Task: estimate the PBEsol result for tetragonal In4Ga3AlAs8 [#115] (remark: doubtful: the gap is so narrow that the bands may be crossed or inverted).
Answer: computed band gap Eg 0.04 eV

Task: estimate the HSE06+D3(BJ) result for chloranil (C6Cl4O2) (pressure: 4.5 GPa).
Answer: computed band gap Eg 1.99 eV